First-principles data

| Compound | Symmetry | System | experimental value | Functional | Remark | Result |
|---|---|---|---|---|---|---|
| Sc2In3Al3N8 | Cmm2 | - | - | PW91 | - | CBM effective mass 0.25 m0 |
| cesium silver indium chloride double perovskite | - | - | - | PBEsol | doubtful | average ε∞ 3.991; directionally averaged long-wavelength refractive index 1.998 |
| 10H-zinc(II) sulfide | - | (10-10) biaxial strain, ε = -3% | unstrained ZnS (wurtzite 10H, P63mc): a = 3.824, c = 31.2 Å; unstrained ZnS (wurtzite, P63mc): density 4.1 g/cm³ (300 K) | PBE | - | c 30.51 Å; ρ 4.155 g cm⁻³; average nearest-neighbor distance 2.321 Å; shortest Zn–neighbor distance in the first coordination shell 2.320 Å; distance from zinc to the furthest atom in its first coordination sphere 2.349 Å; out-of-plane strain normal to (10-10) 2.486 % |
| Cu3Ga3Sn2 | P4mm | - | - | r²SCAN+rVV10 | - | near-Fermi-level density of states (DOS, window half-width ≈ 0.2 eV) 0.376 states/eV per atom |
| NiPS4 | - | isolated sheet | - | PBE | - | near-Fermi-level density of states (DOS, window half-width ≈ 0.2 eV) 0.547 states/eV per atom |
| Ba2ZrSnO6 | P4/mmm | - | - | PBE | - | mean atomic volume 14.9 A^3/atom |
| Ba2AgSb | Fm-3m | +3% (001) biaxial strain, out-of-plane dimension fixed | - | optB88-vdW | - | lowest optical phonon frequency at Γ (imaginary shown as negative) 55.90 cm-1 |
| Ru2Ni | C2/m | - | - | PBEsol | - | shortest Ru–neighbor distance in the first coordination shell 2.529 Å; distance from ruthenium to the furthest atom in its first coordination sphere 2.661 Å |
| Pr2CN2O2 | P-3m1 | - | - | PBE | - | magnetization M 0.57 μB per atom |
| ε-iron | - | -1.5% [11-20] uniaxial strain | - | PET-OMAD-S (machine-learned potential) | - | lowest optical phonon frequency at Γ (imaginary shown as negative) 245.3 cm-1 |
| Hf2NbN3 | I4/mmm | -1.2% [001] uniaxial strain | - | r²SCAN | - | near-Fermi-level density of states (DOS, window half-width ≈ 0.2 eV) 0.314 states/eV per atom; strain energy Es 2.970 meV atom⁻¹; stress along the uniaxial loading direction (positive for tension) -6.971 GPa |
| GeSi5N8 | Pm | (001) biaxial strain, ε = +3% | - | PBEsol | - | distance from nitrogen to the furthest atom in its first coordination sphere 1.855 Å; out-of-plane strain normal to (001) -2.264 % |